Within MACE-MPA-0 (machine-learned potential), the barium lead strontium oxide Ba2PbSrO4 (Cmmm) is found to have a Debye temperature derived from elastic moduli of 296.5 K.
Within GGA-PBEsol, Li3H2F (P-3m1) is found to have a Debye temperature derived from elastic moduli of 917.2 K.
La4PAsSb2 (P2/m) was studied in HSE06, where its Debye temperature derived from elastic moduli equals 268.6 K.
Within GGA-PBEsol, Ta2WMoC4 (Pmm2) is found to have a Debye temperature derived from elastic moduli of 577.6 K.
Within GGA-PBEsol, magnesium pyrovanadate (Mg2V2O7) (C2/m) is found to have a Debye temperature derived from elastic moduli of 529.8 K and a m_h* (harmonic average over directions) of 2.011 m_0.
the titanium tantalum germanide Ti2TaGe6 (C222) was studied in GGA-PBEsol, where its Debye temperature derived from elastic moduli equals 475.1 K.
Within GGA-PBEsol, Hg4S3Te (Pmn21) is found to have a Debye temperature derived from elastic moduli of 151.2 K.
Within GGA-PBEsol, the Zr-Ni-Au compound Zr2NiAu (P4mm) is found to have a Debye temperature derived from elastic moduli of 293.6 K.
Y4NS3 (Cmmm) was studied in HSE06, where its Debye temperature derived from elastic moduli equals 459.8 K.
Within GGA-PBEsol, the cobalt zinc telluride CoZn3Te4 (P-42m) is found to have a Debye temperature derived from elastic moduli of 219.7 K.
Within PET-MAD-S 1.6 (machine-learned potential), GaTlCl2F4 (C2/m) is found to have a Debye temperature derived from elastic moduli of 271.4 K.
the Mo-Pt-Zn compound MoPt2Zn (P4/mmm) was studied in GGA-PBEsol, where its Debye temperature derived from elastic moduli equals 358.8 K.
Within GGA-PBEsol, KMg3ZnPAs2 (Pmm2) is found to have a Debye temperature derived from elastic moduli of 233.5 K.
the Fe-Co-Sn compound Fe2CoSn (F-43m) was studied in GGA-PBEsol, where its Debye temperature derived from elastic moduli equals 386.9 K.
Ta2V (I4/mmm) was studied in r²SCAN, where its Debye temperature derived from elastic moduli equals 260.3 K.
Within GGA-PBEsol, the cesium magnesium cadmium phosphide CsMg2Cd2P3 (R-3m) is found to have a Debye temperature derived from elastic moduli of 292.8 K.